r²SCAN+rVV10 gives C9H8O2S [P2_1, #4] a splitting of the top two valence bands of 0.15 eV.

r²SCAN+rVV10 predicts that (NH4)2CrO4 [C2/m, #12] has a splitting of the top two valence bands of 0.07 eV.

r²SCAN+rVV10 predicts that cesium hexachloroniobate(V) [C2/c, #15] has a splitting of the top two valence bands of 0.00 eV.

r²SCAN+rVV10 predicts that BaPaZnP3 [P21/m] has a splitting of the top two valence bands of 0.07 eV.

r²SCAN predicts that Y2InO4Br [Cmcm, #63] has a splitting of the top two valence bands of 0.00 eV.

r²SCAN+rVV10 gives C30H28S2 [P-1, #2] a splitting of the top two valence bands of 0.75 eV.

r²SCAN gives SrSbAsO6 [P312] a splitting of the top two valence bands of 0.04 eV.

r²SCAN predicts that Rb4Mg3H10 [I4/mmm, #139] has a splitting of the top two valence bands of 0.14 eV.